GGA-PBEsol run on Zn4SeTe3 (P-4m2) finished: calculated energy gap = 1.07 eV
HSE06+D3(BJ)-ATM run on Ba3ZrTi2O9 (Amm2), ε_biax = +2% in the (001) plane finished: calculated energy gap = 3.55 eV